DFT results

Crystal, Symmetry, System, Theory, Calculated largest eigenvalue gap in the neighborhood of the Fermi level [eV], Calculated energy separation between the highest filled and lowest empty states [eV]
monoclinic ordered In0.5Ga0.25Al0.25N, P2_1, "zinc substituting for gallium (Zn_Ga), 1 in 4", LDA, 0.897, 0.000